Calculated properties

HSE06 hybrid DFT predicts that PdAsSe (P2₁3, No. 198) (r2SCAN structure) has an areal ballistic conductance for transport normal to the (001) plane of 0.408 ×10¹⁵ S/m², an areal ballistic conductance for transport normal to the (110) plane of 0.399 ×10¹⁵ S/m² and an areal ballistic conductance for transport normal to the (111) plane of 0.409 ×10¹⁵ S/m².

ωB97M-V//r2SCAN+rVV10 predicts that the reaction O-Hf(NEt2)3* → O-HfH(NEt2)2* + EtN=CHMe (β-hydride elimination; following O-H* + Hf(NEt2)4 → O-Hf(NEt2)3* + HNEt2; the grafted Hf is bonded to one O and one OH of the surface) on α-cristobalite SiO₂(101) terminated by 4.9 non-geminal single silanol groups per nm² (1.63 nm² cell) (remark: not checked against measurements) has an activation energy of 2.02 eV.

r2SCAN meta-GGA gives O interstitial in amorphous In-Ga-O (In:Ga = 1:2) (at a site where it rests at charge 0 as a peroxide ion, with O bonded to Ga at 2.01 Å, Ga at 2.10 Å, In at 2.45 Å, and O bonded to Ga at 1.94 Å, In at 2.33 Å, Fermi level at the conduction band minimum, against ½O2) (remark: a learned potential made the glass; not checked against measurements, and a related check on crystals missed; one site in one model) a formation energy in charge state 0 of 0.73 eV and a formation energy in charge state -2 of -1.26 eV.

r2SCAN meta-GGA predicts that silicon at the coincidence-lattice interface of ruthenium (0001) with the titanium-terminated (111) face of TiN (substituting on the most open Ru site, one solute atom per 1.01 nm², matched at 16:13 surface cells, rotated by 13.9°, TiN strained by 0.3% and 0.3%) (remark: not checked against measurements; an idealized interface, with no sites tried inside the TiN) has a segregation energy relative to a substitutional site in bulk Ru (negative = favorable segregation) of -0.41 eV.

ωB97X-D3(BJ) predicts that gaseous CClI⁻ (doublet, anion of: chloroiodomethylene) has a C–Cl interatomic distance of 1.823 angstrom, a C–I interatomic distance of 2.267 angstrom and a Cl-C-I bond angle of 105 °.

HSE06 hybrid DFT gives a Si atom (bonded to 1 O at 1.65 Å, 1 Cl at 2.08 Å and 2 Si at 2.29 to 2.31 Å; bonded to the added Cl; 0.8 Å into the Si from the Si/SiO2 interface at the channel's upper face) at a Si dangling bond (backed by two Si and one O) with added Cl (charge 0; 0.2 Å into the Si from the Si/SiO2 interface at the channel's upper face) in a stack of HfO2/SiO2 on Si(001) (remark: one small model of the interface) a net charge on Si from ground-state IAO population analysis of 0.83 e.

HSE06 hybrid DFT gives a Si vacancy near the interface of SiO2 on 4H-SiC(11-20) (0.7 Å into the 4H-SiC from interface 2, at a site bonded to 3 C + 1 O) (remark: one site in one model; shallow levels aren't counted; the defect moves or rebonds away from this site; includes a wider rearrangement of the stack; probably a metastable form) a thermodynamically stable charge state with EF at the 4H-SiC valence band maximum of 2 e and a q(EF = EC), 4H-SiC of -2 e.

HSE06 hybrid DFT predicts that interstitial H in zinc-blende GeSi (F-43m) (ordered model, charge -1) (remark: from a small supercell, whose images affect the defect strongly) has an interatomic distance r between H and its 4th–6th closest Ge atoms of 2.95 angstrom and a H–Ge stretching force constant for the 4th to 6th nearest Ge atoms of 0.2 eV/Å².